formula  case  functional  remark  result
surface reaction Hf(NH)I_ads → HfI_ads + NH_ads at the Hf/N-terminated (100) surface of HfN  -  harmonic transition-state theory on optB88-vdW//rev-vdW-DF2  the same calculation in rev-vdW-DF2 missed its lab check on barriers; the saddle is mainly another motion than the bond's breaking  log10 k$_{fwd}$ (s⁻¹) at 200 °C -17.6; log10 k$_{fwd}$ (s⁻¹) at 300 °C -12.4; log10 k$_{fwd}$ (s⁻¹) at 400 °C -8.8; log10 of the reverse rate constant in s⁻¹ at 300 °C, per site at unit coverages 7.2
Sn(NMe2)4 adsorbed on bare rutile TiO2(110)  molecular adsorption, coverage 0.87 nm⁻²  HSE06-D3//r²SCAN+rVV10  not checked against measurements; depends on the slab's thickness; at best metastable, as a reacted form is lower in r2SCAN+rVV10  E$_{ad}$ (negative values indicate attraction to the surface) -2.26 eV
reaction Cu(hfac)(cod)(g) + 3 Al(CH3)3(g) → CuAl2(s) + Al(hfac)(CH3)2(g) + cod(g) + 7/3 CH3CCH(g) + 35/6 H2(g)  cod: 1,5-cyclooctadiene, hfac: hexafluoroacetylacetonate  RPBE//rev-vdW-DF2  this method missed its lab check, putting depositions too far uphill  electronic reaction energy ΔE$_{r}$ 4.26 eV; free energy of reaction, ΔG$_{r}$, at 200 °C and a partial pressure of 1 bar for each gas 0.15 eV; free energy of reaction, ΔG$_{r}$, at 300 °C and a partial pressure of 1 bar for each gas -0.50 eV; free energy of reaction, ΔG$_{r}$, at 400 °C and a partial pressure of 1 bar for each gas -1.16 eV
exchange reaction MoHF$_{5}$(g) + AlH$_{3}$(g) → MoH$_{2}$F$_{4}$(g) + AlH$_{2}$F(g)  -  ωB97X-D3(BJ)  a species has a lower, rearranged form  newly formed Mo–H bond distance in product 1 1.64 Å; MBO(Mo–H) for the new bond in the first product 0.93; net atomic charge of Mo in the first product by Hirshfeld partitioning 0.96 e